First-principles data

GdRu2B2 (space group No. 70), (001) surface, 9.7 Å film by HSE06 => theoretical electronic band gap 0.00 eV
Cs2Y2S3Te (space group No. 156), (11-20) surface, 10.3 Å film by HISS+SOC => theoretical electronic band gap 2.57 eV
HfZr4BN4 (space group Cm) by SCAN+rVV10 => theoretical electronic band gap 0.00 eV
Mg5In (space group No. 38), (100) surface, 4.8 Å film by PBEsol => theoretical electronic band gap 0.00 eV